Simulation summary

TaBr5 adsorbed on Al-terminated Al3Ta(110) with 17.2 × 10¹⁴ atoms/cm² of predeposited Al (1.4 nm² cell) was studied in optB88-vdW//rev-vdW-DF2 (remark: the same calculation in rev-vdW-DF2 missed its lab check on clean surfaces), where its adsorption energy ΔE_ads (exothermic negative) equals -1.51 eV and its ΔΔE_ads vs. clean surface (positive = weaker binding) equals 0.86 eV. HBr adsorbed on the clean TiC(100) surface (coverage 0.82 per nm², intact) was studied in r²SCAN+rVV10 (remark: this method missed its lab check; at best metastable, as a reacted form is lower in r2SCAN+rVV10), where its adsorbate binding energy Eb (more negative = stronger binding) equals -0.33 eV. Within HSE06-D3//r²SCAN+rVV10, clean monoclinic ZrO2(001) substrate after NH2 adsorption (coverage 0.93 per nm², intact) (remark: not checked against measurements; the surface is metastable, as it has a lower form) is found to have an adsorbate binding energy Eb (more negative = stronger binding) of -1.51 eV. Within r²SCAN+rVV10, ZnEt2 adsorbed on Ge(111), with one Cl on each top Ge atom (coverage 0.80 per nm², intact) (remark: not checked against measurements; at best metastable, as a reacted form is lower in r2SCAN+rVV10) is found to have an adsorbate binding energy Eb (more negative = stronger binding) of -0.40 eV. CH3 on Al/Ni-terminated NiAl(110) at an EtCp precoverage of 3.0 per nm² (1.64 nm² cell) was studied in rev-vdW-DF2 (remark: this method missed its lab check on clean surfaces), where its adsorption energy ΔE_ads (exothermic negative) equals -1.56 eV. SiH4 adsorbed on Ir(111) with an Cl precoverage of 7.8 nm⁻² (1.03 nm² cell) was studied in RPBE//rev-vdW-DF2 (remark: the same calculation in rev-vdW-DF2 missed its lab check on clean surfaces; a pose with a barely broken bond is lower; an adsorbed state may be short-lived; only a state on top of the layer, and a chemisorbed one may have been missed; it may split as it lands; the search may have missed a lower arrangement of the layer), where its adsorption energy ΔE_ads (exothermic negative) equals 0.10 eV. Cu(hfac)(cod) adsorbed on Al/Cu-terminated θ-CuAl2(101) (cod: 1,5-cyclooctadiene, hfac: hexafluoroacetylacetonate) was studied in rev-vdW-DF2 (remark: this method missed its lab check), where its adsorption energy ΔE_ads (exothermic negative) equals -2.43 eV and its formation energy w.r.t. Cu(s) + CH4(g) + H2O(g) + HF(g) + H2(g) equals 15.52 eV. adsorbed Al(CH3)3 on CoAl(110) (mixed Al/Co termination, CH2CHCH2 precoverage 3.3 nm⁻²) (0.91 nm² cell) was studied in r²SCAN+rVV10//rev-vdW-DF2 (remark: the same calculation in rev-vdW-DF2 missed its lab check on clean surfaces; the slab's lower magnetic state isn't used), where its adsorption energy ΔE_ads (exothermic negative) equals -1.25 eV. Within r²SCAN+rVV10, Mo(C6H6)2 adsorbed on Si(100)-(2×1), with one OH and one H on each dimer, and every OH on the same side of the row (coverage 0.85 per nm², intact) (remark: not checked against measurements; the surface is metastable, as it has a lower form) is found to have an adsorbate binding energy Eb (more negative = stronger binding) of -0.90 eV. AlH3(N(CH3)3) adsorbed on Al/Rh-terminated RhAl(110) precovered with 5.9 Cl per nm² (1.01 nm² cell) was studied in optB88-vdW//rev-vdW-DF2 (remark: the same calculation in rev-vdW-DF2 missed its lab check on clean surfaces; the layer rearranges into a higher form than its reference, and a lower one may exist), where its adsorption energy ΔE_ads (exothermic negative) equals -2.84 eV. O2 adsorbed on bare Au(111) (coverage 0.86 per nm², intact) was studied in r²SCAN+rVV10 (remark: this method missed its lab check; the real surface's reconstruction is left out), where its adsorbate binding energy Eb (more negative = stronger binding) equals -0.16 eV. Within HSE06-D3//r²SCAN+rVV10, octafluorocyclobutane adsorbed on hydroxylated wurtzite ZnO(0001), with 5.6 bridging OH per nm² (coverage 0.92 per nm², intact) (remark: not checked against measurements; the slab has an unscreened polarization field) is found to have an adsorbate binding energy Eb (more negative = stronger binding) of -0.37 eV. BCl3 on α-quartz SiO2(10-10) bearing 7.6 vicinal silanols per nm² (coverage 0.76 per nm², intact) was studied in r²SCAN+rVV10 (remark: this method missed its lab check), where its adsorbate binding energy Eb (more negative = stronger binding) equals -0.71 eV. adsorbed (CH3)2NNH2 on Mo(110) with preadsorbed (CH3)3CN at 2.9 per nm² (1.75 nm² cell) was studied in RPBE//rev-vdW-DF2 (remark: the same calculation in rev-vdW-DF2 missed its lab check on clean surfaces), where its adsorption energy ΔE_ads (exothermic negative) equals 1.04 eV. Within r²SCAN+rVV10//rev-vdW-DF2, HCOOH* on Rh(111) bearing 2.5 pre-adsorbed N,N′-dimethylacetamidinate (Me-amd) ligands per nm² (1.57 nm² cell, Me-amd: N,N'-dimethylacetamidinate) (remark: the same calculation in rev-vdW-DF2 missed its lab check on clean surfaces; the slab's lower magnetic state isn't used) is found to have an adsorption energy ΔE_ads (exothermic negative) of -0.99 eV. RuCp2 adsorbed on bare β-Si3N4(10-10) (coverage 0.76 per nm², intact) was studied in rev-vdW-DF2//r²SCAN+rVV10 (remark: not checked against measurements), where its adsorbate binding energy Eb (more negative = stronger binding) equals -1.86 eV. adsorbed (CH3)2NNH2 on Ru(0001) with preadsorbed CH3 at 5.9 per nm² (1.02 nm² cell) was studied in r²SCAN+rVV10//rev-vdW-DF2 (remark: the same calculation in rev-vdW-DF2 missed its lab check on clean surfaces), where its adsorption energy ΔE_ads (exothermic negative) equals -1.03 eV and its ΔΔE_ads vs. clean surface (positive = weaker binding) equals 1.03 eV. Within ωB97M-V//r²SCAN+rVV10, clean monoclinic HfO2(-111) substrate after MoOCl4 adsorption (coverage 0.76 per nm², intact) (remark: not checked against measurements) is found to have an adsorbate binding energy Eb (more negative = stronger binding) of -3.29 eV. Within rev-vdW-DF2, O3 adsorbed on bare tetragonal W2N(001), of the β-Mo2N type (coverage 0.68 per nm², intact) (remark: the same calculation in r2SCAN+rVV10 missed its lab check; the surface is metastable, as it has a lower form; at best metastable, as a reacted form is lower in r2SCAN+rVV10) is found to have an adsorbate binding energy Eb (more negative = stronger binding) of -5.19 eV. Within r²SCAN+rVV10, RuCp2 adsorbed on hydroxylated tetragonal SrTiO3(001), SrO-ended, with 3.3 OH that bridge two Sr and 3.3 lattice OH per nm² (coverage 0.83 per nm², intact) (remark: not checked against measurements; the real surface's reconstruction is left out; the surface is metastable, as it has a lower form) is found to have an adsorbate binding energy Eb (more negative = stronger binding) of -0.82 eV. Within RPBE-D3//r²SCAN+rVV10, Si2H6 adsorbed on fluorinated rutile SnO2(110), with 4.7 terminal F and 4.7 bridging F per nm² (coverage 0.78 per nm², intact) (remark: not checked against measurements; the gap nearly closes, so it's sensitive to the cell and method; depends on the slab's thickness; at best metastable, as a reacted form is lower in r2SCAN+rVV10) is found to have an adsorbate binding energy Eb (more negative = stronger binding) of -0.31 eV. MoBr4 adsorbed on Si-terminated Mo3Si(110) precovered with 7.4 CH3 per nm² (1.35 nm² cell) was studied in optB88-vdW//rev-vdW-DF2 (remark: the same calculation in rev-vdW-DF2 missed its lab check on clean surfaces; the layer has a lower arrangement that the search missed), where its adsorption energy ΔE_ads (exothermic negative) equals -0.61 eV. Ru(tmm)(CO)3 adsorbed on Al/Ru-terminated RuAl(110) (tmm: trimethylenemethane) was studied in r²SCAN+rVV10//rev-vdW-DF2 (remark: the same calculation in rev-vdW-DF2 missed its lab check; a pose with a barely broken bond is lower; some starts fell apart, so it may be short-lived; the slab's lower magnetic state isn't used), where its adsorption energy ΔE_ads (exothermic negative) equals -3.51 eV and its E_f (vs. Ru(s), CH4(g), H2O(g), H2(g)) equals 8.03 eV. Within r²SCAN+rVV10, TaCl5 adsorbed on bare Si0.5Ge0.5(100), with buckled dimers (p(2×2)) (coverage 0.82 per nm², intact) (remark: this method missed its lab check; partly dissociated, with a bond stretched by over 18%; one random arrangement of the alloy) is found to have an adsorbate binding energy Eb (more negative = stronger binding) of -2.01 eV.